{"formula": "amorphous In-Ga-Zn oxide (In:Ga:Zn = 1:1:2)", "case": "O atom (bonded to 1 In and 3 Zn; 3.91 Å from the defect) at an O vacancy holding two H (charge +2; as one H on metal and a hydroxyl; the missing O was bonded to 2 In and 2 Zn; nearest metals In at 2.0 Å, Zn at 2.5 Å, In at 2.8 Å, Zn at 3.1 Å and Zn at 3.5 Å)", "xc": "HSE06 on r2SCAN geometries", "remark": "such values missed their lab check; a learned potential made the glass", "¹⁷O quadrupolar coupling constant C_Q [MHz]": -2.73}
{"formula": "amorphous multicomponent oxide with In, Ga and Zn cations in a mole ratio of 3:1:1", "case": "O atom (bonded to 3 In and 1 Zn at 2.06 to 2.29 Å), defect-free, quenched sample 2", "xc": "LAK on r2SCAN geometries", "remark": "such values missed their lab check; a learned potential made the glass", "¹⁷O quadrupolar coupling constant C_Q [MHz]": 2.89}
{"formula": "glassy InGaZnO4", "case": "O atom (bonded to 1 In and 2 Ga; 2.43 Å from the defect) at interstitial H (charge -1; as H on metal; nearest metals Zn at 1.8 Å, Ga at 1.8 Å, In at 2.1 Å, In at 2.7 Å and Zn at 3.1 Å)", "xc": "LAK on r2SCAN geometries", "remark": "such values missed their lab check; a learned potential made the glass; usually not the lowest form at this charge", "¹⁷O quadrupolar coupling constant C_Q [MHz]": 4.58}
{"formula": "amorphous multicomponent oxide with In, Ga and Zn cations in a mole ratio of 2:2:1", "case": "O atom (bonded to 3 Ga; 3.96 Å from the defect) at interstitial H (charge -1; as a hydroxyl; nearest metals Ga at 2.3 Å, In at 2.5 Å, In at 2.7 Å, In at 2.9 Å and Zn at 3.2 Å)", "xc": "HSE06 on r2SCAN geometries", "remark": "such values missed their lab check; a learned potential made the glass; metals trap two of the electrons, and in HSE06 such forms are almost never as stable as charge +1", "¹⁷O quadrupolar coupling constant C_Q [MHz]": 5.32}
{"formula": "amorphous multicomponent oxide with In, Ga and Zn cations in a mole ratio of 4:2:3", "case": "O atom (bonded to 3 In and 1 Zn; 3.10 Å from the defect) at an O vacancy (charge +2; the missing O was bonded to 2 In, 1 Ga and 1 Zn; nearest metals In at 2.0 Å, Zn at 2.3 Å, Ga at 2.3 Å, In at 2.7 Å and In at 3.4 Å)", "xc": "r2SCAN meta-GGA", "remark": "such values missed their lab check; a learned potential made the glass; the structure isn't a minimum in HSE06", "¹⁷O quadrupolar coupling constant C_Q [MHz]": -2.22, "quadrupolar asymmetry": 0.85}
{"formula": "amorphous multicomponent oxide with In, Ga and Zn cations in a mole ratio of 1:2:1", "case": "O atom (bonded to 2 Ga and 1 Zn at 1.87 to 1.96 Å), defect-free, quenched sample 4", "xc": "HSE06 on r2SCAN geometries", "remark": "such values missed their lab check; a learned potential made the glass", "¹⁷O quadrupolar coupling constant C_Q [MHz]": 4.86}
{"formula": "amorphous multicomponent oxide with In, Ga and Zn cations in a mole ratio of 1:1:4", "case": "O atom (neighbours Zn at 1.94 Å (which has 4 O), Zn at 1.95 Å (4 O), Zn at 2.01 Å (4 O), Zn at 2.02 Å (3 O); 2.6 Å from the defect) at an O vacancy (charge 0; the missing O was bonded to 1 In and 3 Zn; nearest metals Zn at 1.5 Å, Zn at 1.7 Å, In at 1.9 Å, Zn at 2.5 Å and Zn at 3.6 Å)", "xc": "HSE06 on r2SCAN geometries", "remark": "such values missed their lab check; a learned potential made the glass", "¹⁷O quadrupolar coupling constant C_Q [MHz]": 1.64, "quadrupolar asymmetry": 0.31}
{"formula": "amorphous multicomponent oxide with In, Ga and Zn cations in a mole ratio of 1:3:2", "case": "O atom (bonded to 1 In, 2 Ga and 1 Zn at 1.89 to 2.30 Å), defect-free, quenched sample 7", "xc": "r2SCAN meta-GGA", "remark": "such values missed their lab check; a learned potential made the glass; the sign means little, as η is near 1", "¹⁷O quadrupolar coupling constant C_Q [MHz]": -1.69, "quadrupolar asymmetry": 0.96}
{"formula": "glassy Ga2O3", "case": "O atom (bonded to 3 Ga; 2.89 Å from the defect) at an O vacancy holding two H (charge +2; as one H on metal and a hydroxyl; the missing O was bonded to 3 Ga; nearest metals Ga at 1.8 Å, Ga at 1.9 Å, Ga at 2.2 Å, Ga at 2.8 Å and Ga at 2.9 Å)", "xc": "HSE06 on r2SCAN geometries", "remark": "such values missed their lab check; a learned potential made the glass", "¹⁷O quadrupolar coupling constant C_Q [MHz]": 5.55}
{"formula": "amorphous multicomponent oxide with In, Ga and Zn cations in a mole ratio of 3:1:2", "case": "O atom (bonded to 1 In, 1 Ga and 1 Zn; 3.53 Å from the defect) at interstitial H (charge +1; as a hydroxyl; nearest metals Zn at 2.4 Å, In at 2.5 Å, In at 2.7 Å, Ga at 3.0 Å and In at 3.0 Å)", "xc": "r2SCAN meta-GGA", "remark": "such values missed their lab check; a learned potential made the glass", "¹⁷O quadrupolar coupling constant C_Q [MHz]": 4.71, "quadrupolar asymmetry": 0.41}
{"formula": "amorphous In-Ga-Zn oxide (In:Ga:Zn = 1:3:6)", "case": "O atom (bonded to 1 In and 2 Zn; 2.57 Å from the defect) at interstitial H (charge -1; as a hydroxyl; nearest metals Zn at 2.4 Å, Ga at 2.4 Å, Zn at 2.6 Å, Ga at 2.9 Å and Zn at 3.2 Å)", "xc": "LAK on r2SCAN geometries", "remark": "such values missed their lab check; a learned potential made the glass; it may ionize in a larger cell; metals trap two of the electrons, and in HSE06 such forms are almost never as stable as charge +1", "¹⁷O quadrupolar coupling constant C_Q [MHz]": 3.43}
{"formula": "amorphous multicomponent oxide with In, Ga and Zn cations in a mole ratio of 2:1:1", "case": "O atom (neighbours Zn at 1.82 Å (which has 3 O), In at 2.11 Å (6 O), In at 2.21 Å (5 O), In at 2.36 Å (5 O); 2.58 Å from the defect) at an O vacancy holding two H (charge 0; as two H on metals; the missing O was bonded to 3 In and 1 Zn; nearest metals In at 2.0 Å, In at 2.2 Å, In at 2.3 Å, Zn at 3.1 Å and Ga at 3.6 Å)", "xc": "LAK on r2SCAN geometries", "remark": "such values missed their lab check; a learned potential made the glass; the sign means little, as η is near 1", "¹⁷O quadrupolar coupling constant C_Q [MHz]": -1.43, "quadrupolar asymmetry": 0.95}